Calculated properties

La2Pt3Zn4In [P-4m2] by DFT-r2SCAN -> mean Bader charge (La) 1.63 e, mean Bader charge (Pt) -1.35 e, mean Bader charge (Zn) 0.15 e, mean Bader charge (In) 0.20 e
beta1-Mg₃In by DFT-r2SCAN -> plasma frequency 6.02 eV, rms Fermi velocity 9.17 ×10⁵ m/s, resistivity times mean free path 13.0 ×10⁻¹⁶ Ω m², lowest plasma frequency 5.97 eV, highest plasma frequency 6.04 eV, resistivity times mean free path along best axis 12.9 ×10⁻¹⁶ Ω m²
Ca₂Ir₂ZnGe₃ [Cm, No. 8] by DFT-r2SCAN -> nearest neighbours (Ir–Ge) 2.48 Å, nearest neighbours (Ir–Zn) 2.59 Å, nearest neighbours (Ca–Ir) 2.92 Å
Sr₆NiAu₂ [R-3, No. 148] by DFT-r2SCAN -> mean Bader basin volume (Sr) 33.8 Å³, mean Bader basin volume (Ni) 56.8 Å³, mean Bader basin volume (Au) 51.4 Å³
K₂SiO₃ [Cmce, No. 64] by r²SCAN+SOC -> valence spin splitting 0.00 meV, valence spin splitting coefficient α 0.00 eV Å, conduction spin splitting 0.00 meV, conduction spin splitting coefficient α 0.00 eV Å
RbAuI₂ [R-3m, No. 166] by r²SCAN+rVV10 -> electron mass (in the ab plane) 0.78 m_e, electron mass (along c) 0.35 m_e
Li10N3At [P-6m2] by DFT-r2SCAN -> energy above hull 0.0 meV/atom, density 2.81 g/cm³, formation energy with spin-orbit coupling -0.549 eV/atom
Zr5Ni [Cm] by DFT-r2SCAN -> field gradient Vzz (Ni) 4.08 ×10²¹ V/m², field gradient's asymmetry (Ni) 0.71, quadrupole coupling size (Ni) 16.0 MHz, highest NQR line (Ni) 8.64 MHz